Task: estimate the rev-vdW-DF2//r2SCAN+rVV10 result for bis(ethylcyclopentadienyl)ruthenium adsorbed on a full inhibitor layer of imidazole (bound by imidazole → C3H3N2* + ½ H2; 6.1 per nm²) on Cu (111), bare (1.48 nm² of surface per supercell) (remark: not checked against measurements).
Answer: energy change on adsorption of the intact molecule (negative if bound) -0.59 eV

Q: What does optB88-vdW//r2SCAN+rVV10 give for tetrakis(dimethylamido)hafnium adsorbed on a full inhibitor layer of 1-octanethiol (bound by OctSH → C8H17S* + ½ H2; 6.1 per nm²) on bare W(110) (1.48 nm² cell) (remark: not checked against measurements)?
A: The energy change on adsorption of the intact molecule (negative if bound) is -0.70 eV.